(NH4)6Sb4(SO4)3F12 (P3): calculated and measured properties

### Lattice constant a
| source | value | notes |
|---|---|---|
| r²SCAN+rVV10 | 16.8 Å | calculated |
| r2SCAN | 17.01 Å | calculated |
| LDA | 16.63 Å | calculated |
| r²SCANh | 16.99 Å | calculated |
| revPBE+D3 | 17.17 Å | calculated |
| HSE06+D3 | 16.99 Å | calculated |
| PBE+D3 | 17.16 Å | calculated |
| PBEsol | 17.2 Å | calculated |
| r²SCAN+D4 | 16.86 Å | calculated |
| HSEsol | 17.1 Å | calculated |
| r²SCAN+D3 | 16.87 Å | calculated |
| r²SCAN0 | 16.98 Å | calculated |
| expt. | 17.104 Å | trigonal, single crystal, 298 K, X-ray diffraction |

### Lattice constant c
| source | value | notes |
|---|---|---|
| HSEsol | 7.44 Å | calculated |
| PBE+D3 | 7.536 Å | calculated |
| PBEsol | 7.48 Å | calculated |
| r2SCAN | 7.508 Å | calculated |
| r²SCAN+rVV10 | 7.415 Å | calculated |
| HSE06+D3 | 7.475 Å | calculated |
| r²SCANh | 7.497 Å | calculated |
| r²SCAN+D4 | 7.467 Å | calculated |
| r²SCAN0 | 7.479 Å | calculated |
| r²SCAN+D3 | 7.437 Å | calculated |
| LDA | 7.299 Å | calculated |
| revPBE+D3 | 7.565 Å | calculated |
| expt. | 7.514 Å | trigonal, single crystal, 153 K, X-ray diffraction |
| expt. | 7.543 Å | trigonal, single crystal, 298 K, X-ray diffraction |

### Static dielectric constant
| source | value | notes |
|---|---|---|
| LDA | 9.01 | calculated |
| PBE+D3 | 9.75 | calculated |
| r2SCAN | 9.2 | calculated |
| PBEsol | 9.91 | calculated |
| r²SCAN+rVV10 | 7.98 | calculated |
| r²SCAN+D3 | 8.06 | calculated |
| HSE06 | 9.87 | calculated |
| expt. | 7.6 | single crystal, along a, independent of temperature |